HSE06 run on oxygen vacancy (V_O) close to the interface between amorphous Al₂O₃ and amorphous In₃GaZn₂O₈, 2.2 Å into the amorphous Al2O3 from interface 1 (remark: one site in one model; one charge is only metastable; a nearby site is lower; a lower state of another sort isn't counted; a lower structure may be missing; this method missed its lab check) finished: (+2/+1) charge transition level above the VBM of amorphous In₃GaZn₂O₈ = 3.25 eV, (+2/0) charge transition level above the VBM of amorphous In₃GaZn₂O₈ = 2.92 eV
HISS run on an O vacancy with added H near the interface of amorphous HfO2 on amorphous In3GaZn2O8, 2.0 Å into the amorphous HfO2 from interface 1 (remark: one site in one model; one charge is only metastable; the passivant doesn't stay bonded at the defect; its depth differs with its charge; the same calculation in HSE06 missed its lab check) finished: (+3/+1) charge transition level above the VBM of amorphous In₃GaZn₂O₈ = 3.37 eV